First-principles data

We ran binary-encounter-Bethe (BEB) theory on G0W0 levels//ωB97X-D3(BJ) on gaseous Ti(NH2)2 (name: diamidotitanium) (remark: not checked against measurements) and found that its total electron impact ionisation cross-section at 8 eV is 0.253 Å², its total electron impact ionisation cross-section at 10 eV is 0.836 Å², its total electron impact ionisation cross-section at 12 eV is 1.72 Å², its total electron impact ionisation cross-section at 15 eV is 3.17 Å², its total electron impact ionisation cross-section at 20 eV is 5.44 Å² and its total electron impact ionisation cross-section at 30 eV is 8.26 Å².
We ran binary-encounter-Bethe (BEB) theory on G0W0 levels//ωB97X-D3(BJ) on gaseous Mg(NMe2)2 (name: bis(dimethylamido)magnesium) (remark: not checked against measurements) and found that its total electron impact ionisation cross-section at 8 eV is 0.0959 Å², its total electron impact ionisation cross-section at 10 eV is 0.963 Å², its total electron impact ionisation cross-section at 12 eV is 1.97 Å², its total electron impact ionisation cross-section at 15 eV is 4.11 Å², its total electron impact ionisation cross-section at 20 eV is 8.78 Å² and its total electron impact ionisation cross-section at 30 eV is 15.2 Å².